Simulation summary

Within BEEF-vdW on rev-vdW-DF2 geometries, an ordered monolayer of the silanetriol C8H20O3Si (O-H* + R-Si(OH)3 → O-Si(OH)2R* + H2O, R = octyl) on 4H-SiC(0001), with one OH on each top Si atom (remark: this kind of calculation missed its lab check; on the hexagonally stacked one of this polytype's two terraces; the silanes aren't cross-linked) is found to have a grafting density σ with minimum energy per molecule (σ = 3.49, 4.07 or 4.88) of 3.49 molecules/nm². Mo self-diffusion along the Σ3 (110) twist grain boundary in bcc Mo was studied in DFT (PBEsol) (remark: the same calculation in r2SCAN missed its lab check), where its E_m of the Mo vacancy along [1-12] equals 1.03 eV, its E_m of the Mo vacancy along [1-1-1] equals 0.89 eV, its Mo self-interstitial migration energy along [1-12] equals 0.14 eV and its Mo self-interstitial migration energy along [1-1-1] equals 0.21 eV.